Computed values

Formula; Symmetry; System; Theory; Remark; Result
ZnSe; F-43m; In substituting for Zn at an intrinsic stacking fault (ISF) on (111), charge +1; r2SCAN; not checked against measurements; dopant segregation energy at the site closest to the fault plane, taken from the side of the polar fault with the lower dopant energy, negative values meaning segregation is favored -0.015 eV
cubic Y2O3; Ia-3; P at an interstitial site (P_i); G0W0 from r²SCAN + r²SCAN relaxation energies; "a lower state may be missing; an unsure finite-size correction; the host's gap may be too narrow; not converged with the cell's size; not checked against measurements"; (+3/+1) thermodynamic transition level above the valence band edge 3.54 eV
reaction AlH(iPr-amd)* → Al(iPr-amd)* + H* on Al/Co-terminated CoAl(110); -; iPr-amd: N,N'-diisopropylacetamidinate; harmonic transition-state theory on rev-vdW-DF2; "this method missed its lab check on barriers; the program warned about an electronic state"; "log10(k_f/s⁻¹) at 200 °C 13.0; log10(k_f/s⁻¹) at 300 °C 13.1; log10(k_f/s⁻¹) at 400 °C 13.1; log10 of the reverse reaction rate per site in s⁻¹ at unit coverages and 300 °C 12.3"
surface dissociation of adsorbed P2 to 2 adsorbed P atoms on the aluminum-terminated (110) facet of Al3Ta; -; -; RPBE//rev-vdW-DF2; not checked against measurements; energy change of the surface reaction, each species adsorbed on its own 0.22 eV
diamond cubic Si; Fd-3m; Sc at an interstitial site (Sc_i), charge 0, spin 3/2, about Td symmetry, nucleus: Si with 4 Si at 2.32 to 2.45 Å and 1 Sc at 2.51 Å, 2.51 Å from the atom with the most spin, mean of 4 alike; r²SCAN on HSE06 geometries; "the ground state is unsure; sensitive to the k-mesh"; Voronoi spin population of the atom 0.054 electrons
dissociation of GaF2Cl into GaF2 and Cl in the gas phase; -; -; CCSD(T)//ωB97X-D3(BJ); not checked against measurements; bond dissociation energy (BDE) at 0 K 4.17 eV
SiHCl2 adsorbed on Cu(111); -; -; RPBE//rev-vdW-DF2; the same calculation in rev-vdW-DF2 missed its lab check; ΔE_form with HCl, SiH4 and H2 gases as the energy reference -1.31 eV
adsorbate cyclo[CH(SiI3)CHCHCHCH] on a NiSi(111) slab with Ni and Si both in the terminating layer; -; -; optB88-vdW//rev-vdW-DF2; the same calculation in rev-vdW-DF2 missed its lab check on binding energies; "adsorption Gibbs free energy ΔG_ads(T, p) at T = 200 °C and p = 10 Pa, harmonic approximation -0.51 eV; adsorption Gibbs free energy ΔG_ads(T, p) at T = 300 °C and p = 10 Pa, harmonic approximation -0.17 eV; adsorption Gibbs free energy ΔG_ads(T, p) at T = 400 °C and p = 10 Pa, harmonic approximation 0.16 eV"